{"formula": "zinc perrhenate", "sg": "P-3m1, trigonal", "case": "(0001)-oriented surface", "xc": "r2SCAN", "ionization potential [eV]": 9.20}